With HSE06, we obtain for orthorhombic LaTiF6 (#71) a sizes of the largest moments within atomic spheres (Ti) of 0.73 μB.